PBEsol gives an aluminum atom occupying an indium lattice site (Al_In) in Zr₂InC MAX phase (P6₃/mmc, hexagonal) (Al doping level: 12.5%) a DOS near E_F (about ±0.4 eV) of 0.337 states/eV per atom.
PBE gives a tantalum atom occupying a niobium lattice site (Ta_Nb) in Mo2 Nb1 (Fmmm, orthorhombic) (Ta doping level: 8.33%) a DOS near E_F (about ±0.4 eV) of 0.576 states/eV per atom.
r2SCAN predicts that Pb substituting for Ag in hexagonal Ag2O (P-3m1) (1 in 18) has a DOS near E_F (about ±0.4 eV) of 0.442 states/eV per atom.
GFN1-xTB (tight binding) predicts that As substituting for S in a sheet of PtSSe (8.33% As) has a DOS near E_F (about ±0.4 eV) of 0.176 states/eV per atom.
PBEsol predicts that an oxygen atom occupying a carbon lattice site (O_C) in Hf₂CSn MAX phase (P6₃/mmc, hexagonal) (sublattice concentration 1/8) has a DOS near E_F (about ±0.4 eV) of 0.349 states/eV per atom.
revTPSS predicts that a gold atom occupying a nickel lattice site (Au_Ni) in NiAs-type NiS (Au doping level: 16.7%) has a DOS near E_F (about ±0.4 eV) of 0.692 states/eV per atom.
PBE gives a tin atom occupying a mercury lattice site (Sn_Hg) in Cs1 Hg2 (Fd-3m, cubic) (Sn doping level: 6.25%) (remark: doubtful) a DOS near E_F (about ±0.4 eV) of 0.658 states/eV per atom.
PBEsol gives W substituting for Nb in ScNbSi4 (I4/mmm) (1 in 4) a DOS near E_F (about ±0.4 eV) of 0.548 states/eV per atom.
LAK gives ZrTi2N3 (P-3m1) a DOS near E_F (about ±0.4 eV) of 0.362 states/eV per atom.
PBE gives an arsenic atom occupying a carbon lattice site (As_C) in Ag2 Ba2 C1 S1 (P-6m2, hexagonal) (sublattice concentration 1/4) (remark: doubtful) a DOS near E_F (about ±0.4 eV) of 0.283 states/eV per atom.
PBE predicts that Si substituting for Ge in MnP-type PdGe (Pnma) (6.25% Si) (remark: doubtful: differences from other cells or methods may come from unequal k-meshes, smearings or other settings) has a DOS near E_F (about ±0.4 eV) of 0.299 states/eV per atom.
PBE predicts that a gold atom occupying a cadmium lattice site (Au_Cd) in Cd1 In2 Li4 Pd1 (R3m, rhombohedral) (sublattice concentration 1/4) has a DOS near E_F (about ±0.4 eV) of 0.340 states/eV per atom.
PBEsol predicts that Pt substituting for Pd (next to 2 Ag, 4 Au and 6 Pd) in Pd2AuAg (P2/m) (1 in 16) has a DOS near E_F (about ±0.4 eV) of 0.566 states/eV per atom.
PBE predicts that C1 N7 Zr8 (P-1, triclinic) has a DOS near E_F (about ±0.4 eV) of 0.314 states/eV per atom.
r2SCAN gives a neutral nickel vacancy defect (Vac_Ni) in Al7 Ni1 (P-1, triclinic) (32 atoms/cell) a DOS near E_F (about ±0.4 eV) of 0.379 states/eV per atom.
SCAN predicts that a neutral zirconium vacancy defect (Vac_Zr) in C1 Hf2 N3 Zr2 (P-3m1, trigonal) (32 atoms/cell) has a DOS near E_F (about ±0.4 eV) of 0.234 states/eV per atom.